Calculated properties

* a-InGaZnO4, O atom (bonded to 1 Ga and 2 Zn; 2.81 Å from the defect) at an O vacancy holding one H (charge +1; as H on metal; the missing O was bonded to 1 In, 1 Ga and 2 Zn; nearest metals Ga at 1.9 Å, Zn at 2.3 Å, Zn at 2.4 Å, In at 2.5 Å and Zn at 3.2 Å): r²SCAN (remark: such values missed their lab check; a learned potential made the glass; the sign means little, as η is near 1) quadrupole coupling C_Q of ¹⁷O -4.59 MHz, field-gradient asymmetry η 0.90